hybrid DFT (HSE06) gives LiNbIrGa (space group F4̄3m, #216) a computed smallest direct gap of 1.72 eV. PET-OMat predicts that MnMo₂O₇ (space group R3̄, #148) has an isochoric thermal pressure coefficient γ_V (ML potential, 300 K) of 0.37 MPa/K.